According to PBEsol, the (010) facet of titanium diarsenide (Pnnm, no. 58) (9.8-Å-thick slab) has a workfunction of 4.70 eV. According to r2SCAN, CdHgZnS₃ (P3m1, no. 156) has a cell parameter a of 4.039 Å and a length of lattice vector c of 20.07 Å.